bare Mo(110), reaction C5HF6O2* + H2 → Hhfac + H* at a full inhibitor layer of hexafluoroacetylacetone (enol) (bound by Hhfac → C5HO2F6* + ½ H2; 2.6 per nm²), 1.54 nm² cell, gas at 10 Pa; transition-state theory on r²SCAN+rVV10 (remark: this method missed its lab check on layers' densities and losses; the loss may only thin the layer); log10 of the net rate per site in s⁻¹ at 150 °C, ignoring competing reactions: -33.4; log10 of the net rate per site in s⁻¹ at 250 °C, ignoring competing reactions: -23.0; log10 of the net rate per site in s⁻¹ at 350 °C, ignoring competing reactions: -16.1; log10 of the net rate per site in s⁻¹ at 450 °C, ignoring competing reactions: -12.2
a-SiO$_{2}$ with a surface OH coverage of 4.1 per nm², reaction [C4H12NSi]* + Ru(dmbd)(CO)3 → [C4H12NSi]Ru(dmbd)(CO)2* + CO (Ru(dmbd)(CO)3 = tricarbonyl(2,3-dimethylbutadiene)ruthenium) at a full inhibitor layer of bis(dimethylamino)dimethylsilane (bound by SiMe2(NMe2)2 + H* → SiC4H12N* + C2H7N; 2.1 per nm²), less one molecule per cell,, 1.45 nm² cell, gas at 10 Pa; transition-state theory on optB88-vdW//r²SCAN+rVV10 (remark: not checked against measurements; a higher saddle may lie on the way; an unconfirmed saddle; one patch of a glass that a learned potential made; the reference layer relaxed to a lower form; the slab has a lower form; with estimated vibrations); log10 of the net rate per site in s⁻¹ at 150 °C, ignoring competing reactions: -17.0; log10 of the net rate per site in s⁻¹ at 250 °C, ignoring competing reactions: -14.4; log10 of the net rate per site in s⁻¹ at 350 °C, ignoring competing reactions: -12.7
TiN(100) (clean surface), reaction APTES → C9H22NO3Si* + H* (by N-H scission, with the H going to the surface's N; APTES = (3-aminopropyl)triethoxysilane), 1.16 nm² cell, gas at 10 Pa; transition-state theory on optB88-vdW//r²SCAN+rVV10 (remark: r2SCAN+rVV10 missed its lab check on sticking probabilities; crowded by its periodic images; the product can fall back, so it assumes a further step that takes 1 s; the product is barely a minimum; with estimated vibrations); log10 of the net rate per site in s⁻¹ at 150 °C, ignoring competing reactions: -14.0; log10 of the net rate per site in s⁻¹ at 250 °C, ignoring competing reactions: -10.9; log10 of the net rate per site in s⁻¹ at 350 °C, ignoring competing reactions: -8.7; log10 of the net rate per site in s⁻¹ at 450 °C, ignoring competing reactions: -7.3
clean W(110), reaction Mo(CO)6 → Mo(CO)5* + CO* at a full inhibitor layer of ethanol (bound by EtOH → C2H5O* + ½ H2; 6.7 per nm²), less one molecule per cell,, 1.48 nm² cell, gas at 10 Pa; transition-state theory on rev-vdW-DF2//r²SCAN+rVV10 (remark: not checked against measurements; from a constrained structure, not a true saddle; other bonds change too; the inhibitors move aside, over an unknown barrier; the reference layer relaxed to a lower form; the top may be a constrained point on the way into the layer; with estimated vibrations); log10 of the net rate per site in s⁻¹ at 150 °C, ignoring competing reactions: -26.2; log10 of the net rate per site in s⁻¹ at 250 °C, ignoring competing reactions: -21.6; log10 of the net rate per site in s⁻¹ at 350 °C, ignoring competing reactions: -18.5
a-HfO$_{2}$ with a surface OH coverage of 6.7 per nm², reaction [C4H9S]* + MoCl5 → Cl* + [C4H9S]MoCl4 at a full inhibitor layer of butanethiol (bound by BuSH + OH* → C4H9S* + H2O; 3.3 per nm²), less one molecule per cell,, 1.19 nm² cell, gas at 10 Pa; transition-state theory on rev-vdW-DF2//r²SCAN+rVV10 (remark: not checked against measurements; from a constrained structure, not a true saddle; in the adsorbed product the ligand only bridges to the surface; one patch of a glass that a learned potential made; the products lie above the transition state; with estimated vibrations); log10 of the net rate per site in s⁻¹ at 250 °C, ignoring competing reactions: 4.1; log10 of the net rate per site in s⁻¹ at 400 °C, ignoring competing reactions: 4.0; log10 of the net rate per site in s⁻¹ at 550 °C, ignoring competing reactions: 3.5
amorphous Si3N4 with 4.3 NH2 and 4.3 NH per nm², reaction N-H* + RuCpEt(CO)2 → N-RuEt(CO)2* + CpH (RuCpEt(CO)2 = dicarbonyl(cyclopentadienyl)(ethyl)ruthenium) at a full inhibitor layer of acetic acid (bound by AcOH + NH2* → C2H3O2* + NH3; 4.3 per nm²), less one molecule per cell,, 1.16 nm² cell, gas at 10 Pa; transition-state theory on HSE06-D3(BJ)//r²SCAN+rVV10 (remark: not checked against measurements; its edge-sharing tetrahedra may be unusually reactive; one patch of a glass that a learned potential made; the slab has a lower form; with estimated vibrations); log10 of the net rate per site in s⁻¹ at 150 °C, ignoring competing reactions: -22.0; log10 of the net rate per site in s⁻¹ at 250 °C, ignoring competing reactions: -18.1; log10 of the net rate per site in s⁻¹ at 350 °C, ignoring competing reactions: -15.4
clean Ru(0001), reaction [C2H3O2]* + Hf(MeCp)2Me(OMe) → Me* + [C2H3O2]Hf(MeCp)2(OMe)* (Hf(MeCp)2Me(OMe) = methoxo(methyl)bis(methylcyclopentadienyl)hafnium) at a full inhibitor layer of acetic acid (bound by AcOH → C2H3O2* + ½ H2; 7.6 per nm²), less one molecule per cell,, 1.57 nm² cell, gas at 10 Pa; transition-state theory on r²SCAN+rVV10 (remark: not checked against measurements; a higher saddle may lie on the way; an unconfirmed saddle; with estimated vibrations); log10 of the net rate per site in s⁻¹ at 150 °C, ignoring competing reactions: -22.5; log10 of the net rate per site in s⁻¹ at 250 °C, ignoring competing reactions: -19.1; log10 of the net rate per site in s⁻¹ at 350 °C, ignoring competing reactions: -16.7
clean Cu(111), reaction 2 CH3S* → (CH3S)2 at a full inhibitor layer of methanethiol (bound by MeSH → CH3S* + ½ H2; 6.1 per nm²), 1.48 nm² cell; transition-state theory on optB88-vdW//r²SCAN+rVV10 (remark: r2SCAN+rVV10 missed its lab check on layers' densities and losses; with estimated vibrations); log10 of the net rate per site in s⁻¹ at 150 °C, ignoring competing reactions: -8.7; log10 of the net rate per site in s⁻¹ at 250 °C, ignoring competing reactions: -3.7; log10 of the net rate per site in s⁻¹ at 350 °C, ignoring competing reactions: -0.4; log10 of the net rate per site in s⁻¹ at 450 °C, ignoring competing reactions: 1.9
Si(100)-(2×1):Cl with one Cl per dimer atom, reaction HfCl4 → HfCl4 (which only trades Cl with the surface, and is left with no bond to it), 1.18 nm² cell, gas at 10 Pa; transition-state theory on optB88-vdW//r²SCAN+rVV10 (remark: r2SCAN+rVV10 missed its lab check on sticking probabilities; a product has no bond to the surface, and might desorb; the product can fall back, so it assumes a further step that takes 1 s); log10 of the net rate per site in s⁻¹ at 150 °C, ignoring competing reactions: -8.2; log10 of the net rate per site in s⁻¹ at 250 °C, ignoring competing reactions: -8.9; log10 of the net rate per site in s⁻¹ at 350 °C, ignoring competing reactions: -9.5; log10 of the net rate per site in s⁻¹ at 450 °C, ignoring competing reactions: -9.8
a-Ta$_{2}$O$_{5}$ with a surface OH coverage of 4.7 per nm², reaction O-H* + Mo(PhEt)2 → O-Mo(PhEt)(PhEt·H)* (Mo(PhEt)2 = bis(ethylbenzene)molybdenum), 1.27 nm² cell, gas at 10 Pa; transition-state theory on optB88-vdW//r²SCAN+rVV10 (remark: r2SCAN+rVV10 missed its lab check on sticking probabilities; a lower path may exist; crowded by its periodic images; one patch of a glass that a learned potential made; the path runs on past a lower product; the product can fall back, so it assumes a further step that takes 1 s; the slab has a lower form); log10 of the net rate per site in s⁻¹ at 150 °C, ignoring competing reactions: -6.2; log10 of the net rate per site in s⁻¹ at 250 °C, ignoring competing reactions: -5.7; log10 of the net rate per site in s⁻¹ at 350 °C, ignoring competing reactions: -7.1; log10 of the net rate per site in s⁻¹ at 450 °C, ignoring competing reactions: -8.2
amorphous WO3 with 4.1 OH per nm² (a model of tungsten's native oxide), reaction C4H9S* → C4H8 + S* + H* at a full inhibitor layer of butanethiol (bound by BuSH + OH* → C4H9S* + H2O; 4.1 per nm²), 1.46 nm² cell; transition-state theory on rev-vdW-DF2//r²SCAN+rVV10 (remark: r2SCAN+rVV10 missed its lab check on layers' densities and losses; one patch of a glass that a learned potential made; the loss may only thin the layer); log10 of the net rate per site in s⁻¹ at 150 °C, ignoring competing reactions: -5.6; log10 of the net rate per site in s⁻¹ at 250 °C, ignoring competing reactions: -2.1; log10 of the net rate per site in s⁻¹ at 350 °C, ignoring competing reactions: 0.3; log10 of the net rate per site in s⁻¹ at 450 °C, ignoring competing reactions: 2.0
Cu$_{2}$O(100) with 5.6 bridging OH/nm² (model of native copper oxide), reaction MoOF4 → MoOF3* + F*, 1.43 nm² cell, gas at 10 Pa; transition-state theory on HSE06-D3(BJ)//r²SCAN+rVV10 (remark: r2SCAN+rVV10 missed its lab check on sticking probabilities; a lower path may exist; an electron probably moves on adsorption; the product can fall back, so it assumes a further step that takes 1 s; with estimated vibrations); log10 of the net rate per site in s⁻¹ at 150 °C, ignoring competing reactions: -8.7; log10 of the net rate per site in s⁻¹ at 250 °C, ignoring competing reactions: -7.1; log10 of the net rate per site in s⁻¹ at 350 °C, ignoring competing reactions: -7.5; log10 of the net rate per site in s⁻¹ at 450 °C, ignoring competing reactions: -8.3
(0001) surface of cobalt with all fcc hollow sites occupied by hydrogen atoms, reaction aniline → NHPh* + H* (by N-H scission), 0.84 nm² cell, gas at 10 Pa; transition-state theory on rev-vdW-DF2//r²SCAN+rVV10 (remark: this method missed its lab check on sticking probabilities; assumes that the H is carried off); log10 of the net rate per site in s⁻¹ at 150 °C, ignoring competing reactions: -16.0; log10 of the net rate per site in s⁻¹ at 250 °C, ignoring competing reactions: -13.0; log10 of the net rate per site in s⁻¹ at 350 °C, ignoring competing reactions: -10.9; log10 of the net rate per site in s⁻¹ at 450 °C, ignoring competing reactions: -9.4
a-Al$_{2}$O$_{3}$ with a surface OH coverage of 7.2 per nm², reaction [CHO2]* + MoCl5 → Cl* + [CHO2]MoCl4* at a full inhibitor layer of HCOOH (bound by HCOOH + OH* → CHO2* + H2O; 4.5 per nm²), 1.11 nm² cell, gas at 10 Pa; transition-state theory on HSE06-D3(BJ)//r²SCAN+rVV10 (remark: not checked against measurements; an unconfirmed saddle; in the adsorbed product the ligand only bridges to the surface; one patch of a glass that a learned potential made; the product can fall back, so it assumes a further step that takes 1 s; the slab has a lower form; with estimated vibrations); log10 of the net rate per site in s⁻¹ at 250 °C, ignoring competing reactions: -9.0; log10 of the net rate per site in s⁻¹ at 400 °C, ignoring competing reactions: -10.2; log10 of the net rate per site in s⁻¹ at 550 °C, ignoring competing reactions: -10.9
amorphous MoO$_{3}$ with an OH density of 4.1 nm⁻², as a model of native Mo oxide, reaction O-H* + Ru(tmm)(CO)3 → O-Ru(CO)3(tmm·H)* (Ru(tmm)(CO)3 = tricarbonyl(trimethylenemethane)ruthenium) at a full inhibitor layer of (dimethylamino)trimethylsilane (bound by SiMe3(NMe2) + H* → SiC3H9* + C2H7N; 2.7 per nm²), 1.46 nm² cell, gas at 10 Pa; transition-state theory on rev-vdW-DF2//r²SCAN+rVV10 (remark: not checked against measurements; a higher saddle may lie on the way; a surface atom is drawn up, over an unknown barrier; an unconfirmed saddle; one patch of a glass that a learned potential made; the product can fall back, so it assumes a further step that takes 1 s; with estimated vibrations); log10 of the net rate per site in s⁻¹ at 150 °C, ignoring competing reactions: -17.1; log10 of the net rate per site in s⁻¹ at 250 °C, ignoring competing reactions: -16.4; log10 of the net rate per site in s⁻¹ at 350 °C, ignoring competing reactions: -15.9